{"formula": "NiAl", "sg": "P63/mmc", "xc": "r²SCAN", "average DOS within approximately ±0.2 eV of the Fermi level [states/eV per atom]": 0.336, "average electron speed at the Fermi level [10⁵ m/s]": 7.668}
{"formula": "Li2MgGeSeS3", "sg": "P1, no. 1", "xc": "r²SCAN", "ε_s": 6.9}
{"formula": "ordered CaSnSb0.5P0.5", "sg": "P4mm, no. 99", "xc": "GGA-PBEsol", "bulk modulus B_0 [GPa]": 43}
{"formula": "HfIr2In", "sg": "I4/mmm, no. 139", "xc": "r2SCAN+SOC", "formation energy per atom [eV per atom]": -0.74}
{"formula": "YGeTe3", "sg": "P-31m, no. 162", "xc": "rVV10+SOC", "remark": "doubtful: the gap is so narrow that the bands may be inverted", "hole eff. mass (directional harmonic avg.) [mₑ]": 0.273}
{"formula": "AlB2-type ScB2", "xc": "r²SCAN", "ρλ product along [001] [10⁻¹⁶ Ω m²]": 12.12}
{"formula": "Fe3NiCo2", "sg": "Cmmm, no. 65", "xc": "PET-OMat-S (machine-learned potential)", "volume [A^3/atom]": 11.4}
{"formula": "SrMoF6", "sg": "P312, no. 149", "case": "+0.8% equibiaxial strain in (11-20)", "xc": "r²SCAN", "magnetization M [Bohr magnetons per atom]": 0.25}